First-principles data

Q: What does HSE12s give for the (010) facet of CrRh2 (#63) (6.8 Å film) (remark: doubtful: it includes the strain energy of another functional's geometry)?
A: The surface energy is 2.74 J m-2.

Q: What does r2SCAN+D3(BJ)-ATM+SOC give for the (100) facet of La3Bi2Te (#71) (9.2 Å film) (remark: doubtful: it includes the strain energy of another functional's geometry)?
A: The surface energy is 1.01 J m-2.

Q: What does PBEsol give for the (001) facet of MgYPd (#62) (8.6 Å film)?
A: The surface energy is 1.25 J m-2.

Q: What does r2SCAN+SOC give for the (100) facet of SrPdCuGe2 (#119) (4.3 Å film) (remark: doubtful: it includes the strain energy of another functional's geometry)?
A: The surface energy is 0.95 J m-2.